When the band of the Si-O stretch of OH bonded to Hf and Si (one mode per cell) at the reacting site before the step O-HfCl3* + N2H4 → O-HfCl2(NHNH2)* + HCl (earlier: HfCl4 binds at O-H and loses Cl as HCl) on (101) surface of α-cristobalite SiO2 with 4.9 Q³ silanols/nm² (1.6 nm² cell) is calculated with r2SCAN+rVV10 (remark: not checked against measurements; less sure, as it couples to atoms that were held), the integrated IR absorption intensity per cell, polarised along the surface normal is 30 km/mol. We ran rev-vdW-DF2 on the band of the bend of SiH bonded to two Cl and N (mixed with the bend of NH bonded to two Si; the higher in wavenumber of 2 such; one mode per cell) at the reacting site after the step N-H* + SiHCl3 → N-SiHCl2* + HCl on β-Si3N4(0001) with 6.0 NH2 and 6.0 NH per nm² (1.5 nm² cell) (remark: not checked against measurements; the product may have lower forms) and found that its integrated IR absorption intensity per cell, polarised along the surface normal is 32 km/mol. When the band of the up-and-down vibration of H bonded to three Mo (mixed with the in-plane vibration of H bonded to three Mo; one mode per cell) at the reacting site before the step C5H5* + H* → CpH (earlier: CpH dissociates at a bond to H) on bare (110)-oriented Mo (1.1 nm² cell) is calculated with r2SCAN+rVV10 (remark: not checked against measurements), the integrated IR absorption intensity per cell, polarised along the surface normal is 0.9 km/mol. When the band of the O-H stretch of OH bonded to Hf (one mode per cell) at the reacting site before the step O-H* + O-MoO2Cl* → (O)2MoO2* + HCl (earlier: MoO2Cl2 binds at O-H and loses Cl as HCl) on HfO2(-111) (monoclinic, hydroxylated, terminal OH 2.3/nm², bridging OH 2.3/nm²) (1.3 nm² cell) is calculated with rev-vdW-DF2 (remark: not checked against measurements; other bonds also changed, which the equation doesn't show), the integrated IR absorption intensity per cell, polarised along the surface normal is 9.9 km/mol. We ran rev-vdW-DF2 on the band of the scissor of GeH2 bonded to Ge and Si (one mode per cell) at the reacting site after the step Ge2H6(g) → Ge2H5* + H* (at two bonded surface atoms (bare Si and bare Si)) on otherwise H-covered Si(110) (1.3 nm² cell) (remark: not checked against measurements; the product may have lower forms) and found that its integrated IR absorption intensity per cell, polarised along the surface normal is 5.7 km/mol. We ran r2SCAN+rVV10 on the band of the rock of CH3 bonded to Al (2 modes per cell) at the reacting site before the step AlMe2* → AlMe* + Me* (earlier: AlMe3 monomer dissociates at its bond to Me) on bare (0001)-oriented Ru (1.0 nm² cell) (remark: not checked against measurements; one Me had left the Al atom beforehand, which the equation doesn't show; other bonds also changed, which the equation doesn't show) and found that its integrated IR absorption intensity per cell, polarised along the surface normal is 0.0 km/mol.